Simulation summary

LDA predicts that ordered In<sub>0.8</sub>Al<sub>0.2</sub>Bi [No. 82] (remark: doubtful: it includes the strain energy of another functional's geometry) has a formation energy of 0.0 eV per atom.